DFT-PBEsol gives magnesium atoms randomly occupying aluminum lattice sites in AlNi (space group Pm-3m, #221) (12% of Al sites, equivalent to 6.1 per 100 total lattice sites) a smallest nearest-neighbour separation between magnesium atoms of 2.83 Å, a smallest separation between any magnesium atom and its nearest aluminum neighbour of 2.83 Å, a smallest separation between any magnesium atom and its nearest nickel neighbour of 2.47 Å, a smallest nearest-neighbour separation between aluminum atoms of 2.82 Å, a smallest separation between any aluminum atom and its nearest nickel neighbour of 2.39 Å and a smallest nearest-neighbour separation between nickel atoms of 2.68 Å.